Calculated properties

1. cubic SnC2 (Pa-3): DFT-r2SCAN formation enthalpy 1.1 eV/atom
2. monoclinic MgTl2GeSe4 (C2/c): r2SCAN+rVV10 incompressibility 25 GPa
3. orthorhombic GaCdAsS (Pmn2_1), wavelength: 530, thickness: 600, diameter: 10, bias: 0.5, gap: HSE06, bands: semilocal, shift: -0.17: AMSET (on r2SCAN's bands) (remark: with an input set by hand) μn (photodiode) 1188.8 cm²/(V s), μp in the photodiode 189.3 cm²/(V s)
4. orthorhombic RuWB6 (Imm2): DFT-r2SCAN incompressibility 303 GPa